Calculated properties

1. Sr4O3 (P-43m): PBEsol volume 26 Å³/atom
2. Ta2VGeSi5 (C2): LAK density of states within about 0.2 eV of the Fermi level 0.372 states/eV per atom